{"compound": "tetragonal Li2Os2PbSnV2", "space_group": "P-4m2", "method": "DFT-r2SCAN", "energy of mixing from LiVOsSn and LiVOsPb in the F-43m structure [meV/atom]": -0.362}